{"formula": "CuCoSe2", "sg": "P-4m2", "case": "in the unit cell of MnCoSe2", "xc": "rVV10", "c12 [GPa]": 5.31, "c13 [GPa]": 18.31, "c33 [GPa]": 31.82, "c44 [GPa]": 7.54, "maximum site-projected spin moment [μB]": 1.605, "νH": 0.281}
{"formula": "VMnNi2", "sg": "I4/mmm", "xc": "GGA-PBEsol", "remark": "doubtful", "c12 [GPa]": 191.9, "c13 [GPa]": 151.3, "c33 [GPa]": 372.1, "c44 [GPa]": 157.4, "maximum site-projected spin moment [μB]": 2.037, "νH": 0.274}
{"formula": "NpP", "sg": "Fm-3m", "xc": "LDA", "c12 [GPa]": 10.38, "c44 [GPa]": 18.52, "maximum site-projected spin moment [μB]": 3.029, "νH": 0.303, "experimental value": "ordered moment = 1.8 μB (NaCl type, for Np, smaller of two moments in 3+3- structure)"}
{"formula": "L21 MnRh2Si", "xc": "r²SCAN", "c12 [GPa]": 199.1, "c44 [GPa]": 104.0, "maximum site-projected spin moment [μB]": 3.865, "νH": 0.355, "longitudinal wave speed cL in a polycrystal [km/s]": 5.984, "isotropic aggregate VS [km/s]": 2.837}